DFT results

With DFT-PBEsol, we obtain for BiCoO3 (bismuth cobalt oxide) (space group R3c, no. 161) (biaxial ε∥ = +2%, (0001) plane) a strain along the (0001) plane normal of -2.075 %.
With rev-vdW-DF2, we obtain for hexagonal GeSb4Te7 (biaxial ε∥ = +0.5%, (0001) plane) a strain along the (0001) plane normal of -0.534 %.
With rev-vdW-DF2, we obtain for ZnSnO3 (zinc tin oxide) (space group R3m, no. 160) (biaxial ε∥ = -1.2%, (0001) plane) a strain along the (0001) plane normal of 2.224 %.
Calculations on wurtzite AlN (space group P63mc) (-0.75% biaxial strain in the (0001) plane) with DFT-PBEsol yield a strain along the (0001) plane normal of 0.443 %.
With DFT-r2SCAN, we obtain for HfWN2 (hafnium tungsten nitride) (space group P-6m2, no. 187) (biaxial ε∥ = +3%, (0001) plane) a strain along the (0001) plane normal of -2.791 %.
Calculations on Li7TaO6 (lithium tantalum oxide) (space group R3, no. 146) (biaxial ε∥ = +1.5%, (0001) plane) with DFT-PBE yield a strain along the (0001) plane normal of -1.024 %.
With DFT-PBEsol, we obtain for CrZrCN (space group R3m, no. 160) (biaxial ε∥ = -1.5%, (0001) plane) (remark: not the ground state) a strain along the (0001) plane normal of 0.976 %.
With DFT-PBE, we obtain for RuCo2PtSi8 (ruthenium cobalt platinum silicide) (space group R3m, no. 160) (biaxial ε∥ = -3%, (0001) plane) a strain along the (0001) plane normal of 4.335 %.
With PBE+D3(BJ), we obtain for Mo3ReS7Se (space group P3m1, no. 156) (biaxial ε∥ = +2%, (0001) plane) a strain along the (0001) plane normal of -0.756 %.
With rev-vdW-DF2, we obtain for WMoTe4 (space group P-6m2) (-1% biaxial strain in the (0001) plane) a strain along the (0001) plane normal of 0.498 %.
Calculations on Zn2SSe (space group P3m1, no. 156) (biaxial ε∥ = +1%, (0001) plane) with DFT-PBEsol yield a strain along the (0001) plane normal of -0.636 %.
With DFT (LDA), we obtain for InGa7P8 (indium gallium phosphide) (space group P3m1, no. 156) (biaxial ε∥ = +1%, (0001) plane) a strain along the (0001) plane normal of -0.395 %.
With DFT-PBE, we obtain for Cu2TeSe (space group P-6m2, no. 187) (biaxial ε∥ = -2%, (0001) plane) a strain along the (0001) plane normal of 3.001 %.
With DFT-PBEsol, we obtain for MoSiC2 (space group P63mc, no. 186) (biaxial ε∥ = -1%, (0001) plane) a strain along the (0001) plane normal of 0.530 %.
With DFT-r2SCAN, we obtain for ilmenite-type MnTiO3 (biaxial ε∥ = -4.5%, (0001) plane) a strain along the (0001) plane normal of 4.144 %.
With rVV10, we obtain for TaVSn2S6TeSe (space group P3m1, no. 156) (biaxial ε∥ = +0.8%, (0001) plane) a strain along the (0001) plane normal of -0.585 %.